Compound, Symmetry, Case, Theory, Remark, Surface energy per unit area [J/m²], experimental value
Th2SiC(21-30) slab, "P6_3/mmc, hexagonal", -, r2SCAN, perhaps lowered by a distortion, 0.5, -
B3Se2S(0001) slab, "P-3m1, trigonal", -, r2SCAN+rVV10, -, 0.1, -
NdAlO3(121) slab, "Imma, orthorhombic", -, r2SCAN, -, 1.6, -
Pt3Ga2Si4(01-12) slab, "P-3m1, trigonal", -, r2SCAN, -, 1.1, -
AgScTe2, P3m1, (11-20) surface, r2SCAN+rVV10, -, 0.5, -
MgZrRu2(210) slab, "Fm-3m, cubic", -, r2SCAN, -, 2.1, -
FeCo2B(101) slab, "Pnma, orthorhombic", -, r2SCAN, -, 2.7, -
InAl3Sb4(331) slab, "P-43m, cubic", -, r2SCAN+rVV10, may be polar, 0.8, -
BiZnO3(0001) slab, "R3, rhombohedral", -, r2SCAN, may be polar, 0.6, -
Sr5O2(AsO3)(AsO4), "P1, triclinic", (100) face, r2SCAN, -, 0.6, -
Li2ZnSe2, Pmm2, (101) surface, r2SCAN+rVV10, may be polar, 0.6, -
TlNbO3(102) slab, "P1, triclinic", -, r2SCAN, perhaps lowered by a distortion, 0.7, -
rhombohedral Bi, R-3m, (0001) surface, r2SCAN+rVV10, -, 0.3, Bi (phase not stated): mean surface energy 0.55 J/m² (523 K)
RbBe2(BO3)F2(0001) slab, "R32, rhombohedral", -, r2SCAN, -, 0.4, -
Ca5LuGe3(010) slab, "Imm2, orthorhombic", -, PBEsol, -, 0.8, -
SrCaHf2O6(100) slab, "Pmn2_1, orthorhombic", -, r2SCAN+rVV10, -, 1.5, -
Zr3NbMoMnGe3, Immm, (001) surface, r2SCAN, -, 1.7, -
double perovskite Sr2CoNbO6(311) slab, "Fm-3m, cubic", spin-unpolarized, r2SCAN+U, -, 1.6, -
TiPt6Zn(111) slab, "P4/mmm, tetragonal", -, r2SCAN, -, 2.1, -
Ba8SiO6(101) slab, "I4/mmm, tetragonal", -, r2SCAN, -, 0.5, -
SrLaPSe(001) slab, "P4/mmm, tetragonal", -, r2SCAN, -, 0.5, -
Ag2O3, Fdd2, (310) surface, r2SCAN, -, 1.1, -
Ge(SeO3)2, Pa-3, (100) surface, r2SCAN+rVV10, -, 0.8, -
Ni5Be4Si2(112) slab, "Immm, orthorhombic", spin-unpolarized, LDA, -, 2.3, -